{"formula": "Cu2MgO4", "sg": "#57", "xc": "DFT-r2SCAN", "effective mass of holes in the a direction [m_e]": 2.1, "hole effective mass along c [m_e]": 3.1, "m_h* (∥ b) [m_e]": 22}
{"formula": "AlFeO4Zn", "sg": "#74", "xc": "r2SCAN+U", "effective mass of holes in the a direction [m_e]": 0.79, "hole effective mass along c [m_e]": 33}
{"formula": "La3NbO4Se2F2", "sg": "Pnma", "xc": "DFT-r2SCAN", "m_h* (∥ b) [m_e]": 0.44, "effective mass of holes in the a direction [m_e]": 24, "hole effective mass along c [m_e]": 31}
{"formula": "Cs2Se4Te", "sg": "#12", "xc": "r2SCAN+rVV10", "hole mass 4° off the c-axis [m_e]": 0.54, "m_h* (∥ b) [m_e]": 1.1, "m_h at 4° to the (100) plane normal [m_e]": 2.3}
{"formula": "tetragonal zircon BiVO4", "sg": "I41/amd", "xc": "DFT-r2SCAN", "basal-plane hole effective mass [m_e]": 1.9, "hole effective mass along c [m_e]": 0.42}
{"formula": "Mo3S2Se4", "sg": "#156", "xc": "r2SCAN+rVV10", "basal-plane hole effective mass [m_e]": 0.98, "hole effective mass along c [m_e]": 2.2}
{"formula": "C9H14Cl4", "sg": "#2", "xc": "r2SCAN+rVV10", "effective hole mass along a direction 10° from the a axis [m_e]": 12, "hole mass 10° off the c-axis [m_e]": 30}
{"formula": "Ca2GeSe4", "sg": "P21", "xc": "r2SCAN+rVV10", "m_h* (∥ b) [m_e]": 0.76, "hole effective mass m_h* at 8° from the (001) normal [m_e]": 1.9, "effective hole mass along a direction 8° from the a axis [m_e]": 2.8}
{"formula": "UO3", "sg": "P212121", "xc": "DFT-r2SCAN", "effective mass of holes in the a direction [m_e]": 1.6, "hole effective mass along c [m_e]": 2.5, "m_h* (∥ b) [m_e]": 4.0}
{"formula": "β-La2O6W", "sg": "#19", "xc": "DFT-r2SCAN", "m_h* (∥ b) [m_e]": 3.8, "effective mass of holes in the a direction [m_e]": 21}
{"formula": "NaTlCO3", "sg": "C2/m", "xc": "DFT-r2SCAN", "m_h* (∥ b) [m_e]": 0.44, "hole effective mass along c [m_e]": 3.6}
{"formula": "Mg(HSO4)2", "sg": "P21/c", "xc": "DFT-r2SCAN", "effective hole mass along a direction 6° from the a axis [m_e]": 2.9, "m_h* (∥ b) [m_e]": 3.3, "hole effective mass m_h* at 6° from the (001) normal [m_e]": 9.5}
{"formula": "RbBiCrI6", "sg": "C2", "xc": "r2SCAN+U+rVV10", "hole mass 14° off the c-axis [m_e]": 30}
{"formula": "Be4(P2S6)3", "sg": "C2/m", "xc": "r2SCAN+rVV10", "m_h* (∥ b) [m_e]": 0.82, "hole effective mass at 19° from [101] [m_e]": 3.8, "hole effective mass at 31° from [10−1] [m_e]": 17}
{"formula": "ClO2RbSe", "sg": "#11", "xc": "DFT-r2SCAN", "effective hole mass along a direction 2° from the a axis [m_e]": 0.38, "hole effective mass m_h* at 2° from the (001) normal [m_e]": 11, "m_h* (∥ b) [m_e]": 18}
{"formula": "C4H4Br2CuN8O6", "sg": "#14", "xc": "r2SCAN+rVV10", "hole mass 2° off the c-axis [m_e]": 5.8, "m_h* (∥ b) [m_e]": 17}
{"formula": "FO3ScSr2", "sg": "#129", "xc": "DFT-r2SCAN", "basal-plane hole effective mass [m_e]": 1.2}
{"formula": "S6SiSn4", "sg": "#9", "xc": "r2SCAN+rVV10", "effective hole mass along a direction 2° from the a axis [m_e]": 0.88, "m_h* (∥ b) [m_e]": 4.2, "hole effective mass m_h* at 2° from the (001) normal [m_e]": 5.0}
{"formula": "F9Ge3Mo", "sg": "#9", "xc": "r2SCAN+U", "hole effective mass m_h* at 5° from the (001) normal [m_e]": 4.1, "m_h* (∥ b) [m_e]": 20, "effective hole mass along a direction 5° from the a axis [m_e]": 26}
{"formula": "Ba5N6Ti2", "sg": "#2", "xc": "DFT-r2SCAN", "m_h at 24° to the (100) plane normal [m_e]": 2.9, "effective mass of holes at 33° to the b-axis [m_e]": 3.9, "hole effective mass m_h* at 30° from the (001) normal [m_e]": 6.1}
{"formula": "Pd2PoO4", "sg": "I41/a", "xc": "DFT-r2SCAN", "basal-plane hole effective mass [m_e]": 0.87, "hole effective mass along c [m_e]": 32}
{"formula": "1:2 ordered perovskite Ba3CoNb2O9", "xc": "r2SCAN+U", "basal-plane hole effective mass [m_e]": 4.7}
{"formula": "C3H7BaN3O3S3", "sg": "#14", "xc": "r2SCAN+rVV10", "hole effective mass m_h* at 4° from the (001) normal [m_e]": 2.1, "effective hole mass along a direction 4° from the a axis [m_e]": 5.1, "m_h* (∥ b) [m_e]": 7.2}
{"formula": "O12S3Sn2", "sg": "#148", "xc": "DFT-r2SCAN", "basal-plane hole effective mass [m_e]": 14}